Calculated properties

K3BiO3 (space group I-43m)
functional: DFT-r2SCAN
mean on site force constant (K): 46 N/m
mean on site force constant (Bi): 318 N/m
mean on site force constant (O): 123 N/m

CuYBaTe2S (space group Cmcm)
functional: r2SCAN+rVV10 and r2SCAN
strongest infrared line: 234 cm-1
strongest infrared line's intensity: 459 km/mol
total infrared intensity: 1578 km/mol
highest polar longitudinal frequency: 275 cm-1

Pb3Ti2O7 (space group I4/mmm)
functional: r2SCAN + spin-orbit coupling
undoped Seebeck coefficient (a, 900 K): 92 μV/K
undoped Seebeck coefficient (c, 900 K): 1159 μV/K

Cu4CaAs2 (space group R-3m), conduction electrons
functional: HSE06 + spin-orbit coupling
Seebeck coefficient at 600 K (doping 1e+18 per cm³): -21 μV/K
Seebeck coefficient at 600 K (doping 1e+19 per cm³): -21 μV/K
Seebeck coefficient at 600 K (doping 1e+20 per cm³): -20 μV/K
Seebeck coefficient at 600 K (doping 1e+21 per cm³): -14 μV/K